With r²SCAN, we obtain for InN (P63mc) with Te on 2.78% of the N sites (8.9×10²⁰ cm⁻³) (periodic array of neutral dopants, at the undoped r2SCAN lattice) (remark: not checked against measurements) a spin-orbit correction to the Fermi energy measured from the conduction band minimum of the undoped host with rigid bands at the same electron density of -0.002 eV.